amorphous Si69N31 at 2.540 g/cm³ / r²SCAN+rVV10 (remark: a learned potential made the glass) / Young's modulus: 157 GPa / mean coordination: 3.67 / mean bond length: 2.061 Å / formation energy: -0.405 eV/atom / pressure: -2.7 GPa
amorphous SiN:H (64 at.% Si, 9 at.% N and 27 at.% H, mass density 2.093 g cm⁻³) / r²SCAN+rVV10 (remark: a learned potential made the glass) / Young's modulus: 81.7 GPa / mean coordination: 3.87 / mean bond length: 2.233 Å / formation energy: 0.0343 eV/atom / pressure: 1.0 GPa
amorphous Si6N3O (mass density 2.614 g cm⁻³) / r²SCAN+rVV10 (remark: a learned potential made the glass) / Young's modulus: 154 GPa / mean coordination: 3.48 / mean bond length: 1.960 Å / formation energy: -0.840 eV/atom / pressure: -0.50 GPa
amorphous Ga3Se7 / r²SCAN+rVV10 (remark: a learned potential made the glass) / Young's modulus: 25.1 GPa / mean coordination: 2.88 / mean bond length: 2.420 Å / formation energy: -0.404 eV/atom
amorphous boron-nitrogen (77 at.% B and 23 at.% N, mass density 1.759 g cm⁻³) / r²SCAN+rVV10 (remark: a learned potential made the glass) / Young's modulus: 167 GPa / mean coordination: 4.16 / mean bond length: 1.665 Å / formation energy: -0.173 eV/atom / pressure: -4.8 GPa
amorphous C:H (25 at.% H, mass density 2.478 g cm⁻³) / r²SCAN+rVV10 (remark: a learned potential made the glass) / Young's modulus: 385 GPa / mean coordination: 3.51 / mean bond length: 1.501 Å / formation energy: 0.347 eV/atom / pressure: 9.2 GPa
amorphous SiBN:H (36 at.% Si, 21 at.% B, 16 at.% N and 27 at.% H, mass density 2.011 g cm⁻³) / r²SCAN+rVV10 (remark: a learned potential made the glass) / Young's modulus: 89.5 GPa / mean bond length: 1.962 Å / formation energy: -0.169 eV/atom / pressure: 0.59 GPa
amorphous SiN:H (68 at.% Si, 12 at.% N and 20 at.% H, mass density 2.341 g cm⁻³) / r²SCAN+rVV10 (remark: a learned potential made the glass) / Young's modulus: 109 GPa / mean coordination: 3.83 / mean bond length: 2.192 Å / formation energy: -0.00663 eV/atom / pressure: 2.9 GPa